First-principles data

Q: What does r²SCAN give for Cs4V2O7 in C2/m?
A: The mean Bader charge (Cs) is 0.87 e, the mean Bader charge (V) is 2.21 e and the mean Bader charge (O) is -1.13 e.

Q: What does r2SCAN+rVV10 give for the barium cerium zirconium sulfide Ba2CeZrS6 in P21/c?
A: The electron density of states mass is 35 m_e, the effective density of conduction states at 300 K is 5.3e+21 per cm³, the distance to the next conduction band is 0.00 eV, the hole mass is 2.8 m_e, the hole density of states mass is 7.1 m_e and the effective density of valence states at 300 K is 4.7e+20 per cm³.

Q: What does r2SCAN+rVV10 give for the rubidium lead indium chloride RbPbInCl6 in P-31c?
A: The energy above hull is 47 meV/atom, the cohesive energy is 3.24 eV/atom, the density is 3.51 g/cm³ and the formation energy with spin-orbit coupling is -1.601 eV/atom.

Q: What does r²SCAN give for the indium oxide In2O3 in R-3?
A: The electrons per atom (filled shells, In 5s) is 0.6, the band centre from the valence band top (filled shells, In 5s) is -4.29 eV, the electrons per atom (filled shells, In 5p) is 0.7, the band centre from the valence band top (filled shells, In 5p) is -2.56 eV, the electrons per atom (filled shells, O 2p) is 4.9 and the band centre from the valence band top (filled shells, O 2p) is -1.68 eV.

Task: estimate the r2SCAN+rVV10 result for C16H12N2O in P21.
Answer: energy above hull 203 meV/atom, cohesive energy 5.32 eV/atom and density 1.51 g/cm³

Task: estimate the r2SCAN+rVV10 result for Tl2ScCl5 in Cmcm.
Answer: energy above hull 99 meV/atom, cohesive energy 3.74 eV/atom, density 3.92 g/cm³ and formation energy with spin-orbit coupling -1.757 eV/atom

Task: estimate the r²SCAN result for the tungsten ruthenium aluminum boride W2Ru5AlB2 in P4/mbm.
Answer: reflectance (450 nm) 52 %, reflectance (550 nm) 55 %, reflectance (633 nm) 57 % and reflectance (650 nm) 57 %

Q: What does r²SCAN give for the Ti-Ta-Nb compound TiTaNb4 in C2/m?
A: The states at the Fermi level is 1.57 per eV per atom.